{"compound": "O vacancy near the GeO2-on-Ge(001) interface after F addition to the defect", "system": "0.4 Å into the amorphous GeO2 from interface 1", "method": "HISS", "remark": "one site in one model; a metastable level in HSE06; the same calculation in HSE06 missed its lab check", "transition level above valence band of Ge (+1/0) [eV]": 0.88, "transition level above valence band of Ge (0/-1) [eV]": 0.74}